First-principles data

S at the Σ7 (321)[-111] symmetric tilt grain boundary in fcc Rh, one solute atom per 0.81 nm²; RPBE (remark: the same calculation in r2SCAN missed its lab check); segregation energy from a substitutional site in bulk Rh (negative if bound) (most stable site) -1.42 eV